crystal, symmetry, theory, computed optical bandgap mismatch relative to a target of 3.9 eV [eV]
O3 Rb2 Sn1, #63, derived from G0W0 with the Bethe-Salpeter equation (from r²SCAN), 0.29
O3 Rb2 Sn2, #166, derived from G0W0 with the Wannier-Mott model (from r²SCAN), 1.46
K2O2, Immm, derived from G0W0 with the Bethe-Salpeter equation (from r²SCAN), 0.58